Zr on the Al site in zinc-blende AlSb (charge state +1) was studied in GGA-PBEsol, where its onsite force constant Φ_ii of the zirconium atom along any direction equals 10.2 eV/Å².